Calculated properties

Ca2Ni5C3 (P4/mbm) by r²SCAN => atomic volume 13 A^3/atom
TbCuAl (P-62m) by r²SCAN => atomic volume 19 A^3/atom
Y3Os4Ge13 (Pm-3n) by r²SCAN => atomic volume 18 A^3/atom
Tl2CuVS4 (Fddd) by r²SCAN+rVV10 => atomic volume 24 A^3/atom
PdAu2Al6 (Immm) by r²SCAN => atomic volume 18 A^3/atom
VPd6Cu2 (C2/m) by r²SCAN => atomic volume 14 A^3/atom
V7As4 (C2/m) by r²SCAN => atomic volume 14 A^3/atom
La7Ga3 (P63mc) by r²SCAN => atomic volume 33 A^3/atom
Zr3Cu2Al4 (C2/m) by r²SCAN => atomic volume 17 A^3/atom
Ca2YSc (P4mm) by r²SCAN => atomic volume 35 A^3/atom
La3Se5 (P6_3/mcm) by r²SCAN+rVV10 => atomic volume 27 A^3/atom
Na3Sm2TbTe6 (C2/m) by r²SCAN+rVV10 => atomic volume 32 A^3/atom
Cu2AlS3 (Cc) by r²SCAN => atomic volume 18 A^3/atom
Y2Ni2Sn (Cmmm) by r²SCAN => atomic volume 20 A^3/atom
Y3Sc (Imm2) by r²SCAN => atomic volume 31 A^3/atom
ordered Ta0.8125Nb0.1875 (Amm2) by r²SCAN => atomic volume 18 A^3/atom
NaHCl2 (R-3m) by r²SCAN => atomic volume 23 A^3/atom
In6Ga2Sn (C2/m) by r²SCAN => atomic volume 25 A^3/atom
Ca3BiP (P4/mbm) by r²SCAN+rVV10 => atomic volume 31 A^3/atom
Sc6Ni2Cu (Immm) by r²SCAN => atomic volume 19 A^3/atom
Bi2FeCrO6 (R3) by r²SCAN+U => atomic volume 12 A^3/atom
LaYAg2 (P4/mmm) by r²SCAN => atomic volume 26 A^3/atom
K2ZrS4 (Pbca) by r²SCAN+rVV10 => atomic volume 26 A^3/atom
Lu2Co12P7 (P-6) by r²SCAN => atomic volume 12 A^3/atom